{"compound": "transfer of PF2 from adsorbed Mo(PF2) to the Mo(110) surface, leaving a Mo adatom", "method": "harmonic transition-state theory on optB88-vdW//rev-vdW-DF2", "remark": "the same calculation in rev-vdW-DF2 missed its lab check on barriers; the saddle has no imaginary mode on a rigid slab", "log10 of the forward rate constant in s⁻¹ at 200 °C": 10.9, "log10 of the forward rate constant in s⁻¹ at 300 °C": 11.1, "log10 of the forward rate constant in s⁻¹ at 400 °C": 11.3, "base-10 logarithm of the per-site reverse rate constant in s⁻¹ at 300 °C and unit coverages": 10.3}